Calculated properties

compound	system	theory	remark	result
reaction Rh(acac)(cod)* → Rh(cod)* + acac* on Rh(111) precovered with 5.7 CO per nm²	1.57 nm² cell, acac: acetylacetonate, cod: 1,5-cyclooctadiene	harmonic transition-state theory on optB88-vdW//rev-vdW-DF2	the same calculation in rev-vdW-DF2 missed its lab check on clean surfaces' barriers; DFT didn't follow the whole path; may be too fast, as any rise to the separated fragments isn't counted	log10 of the forward rate coefficient in s⁻¹ at 200 °C 10.5; log10 of the forward rate coefficient in s⁻¹ at 300 °C 11.3; log10 of the forward rate coefficient in s⁻¹ at 400 °C 11.8; base-10 logarithm of the reaction probability per incident gas molecule at 300 °C, if not blocked by the layer 0.0
the reaction Mo((CH3)3CN)2(N(CH3)2)2(NH3)* → Mo((CH3)3CN)2(N(CH3)2)2(NH2)* + H* on Mo/N-terminated β-Mo2N(001)	-	harmonic transition-state theory on r²SCAN+rVV10//rev-vdW-DF2	the same calculation in rev-vdW-DF2 missed its lab check on barriers; the program warned about an electronic state; a much lower path may exist	log10 of the forward rate coefficient in s⁻¹ at 200 °C -12.2; log10 of the forward rate coefficient in s⁻¹ at 300 °C -7.6; log10 of the forward rate coefficient in s⁻¹ at 400 °C -4.4
the reaction SiH3SiH* → SiH3* + SiH* on Co/Si-terminated CoSi2(110)	-	harmonic transition-state theory on optB88-vdW//rev-vdW-DF2	the same calculation in rev-vdW-DF2 missed its lab check on barriers; the barrier may be far too high, as the path may not begin at the reactant's lowest pose	log10 of the forward rate coefficient in s⁻¹ at 200 °C 3.8; log10 of the forward rate coefficient in s⁻¹ at 300 °C 5.6; log10 of the forward rate coefficient in s⁻¹ at 400 °C 6.8; log10 of the reverse rate constant in s⁻¹ at 300 °C, per site at unit coverages 4.6
the reaction ScCp2Cl* → ScCpCl* + (Cp)* on Al/Sc-terminated Al3Sc(111) precovered with 5.4 C2H5 per nm²	2.03 nm² cell	harmonic transition-state theory on RPBE//rev-vdW-DF2	the layer rearranges into a higher form than its reference, and a lower one may exist; may be too fast, as any rise to the separated fragments isn't counted; DFT didn't follow the whole path; the reactant is unbound in this method, so this means little	log10 of the forward rate coefficient in s⁻¹ at 200 °C -25.9; log10 of the forward rate coefficient in s⁻¹ at 300 °C -19.2; log10 of the forward rate coefficient in s⁻¹ at 400 °C -14.4